Calculated properties

| Compound | Functional | Minimum Nb-Nb distance [angstrom] |
|---|---|---|
| Σ3 (110) twist grain boundary in bcc Nb | DFT (r2SCAN) | 2.81 |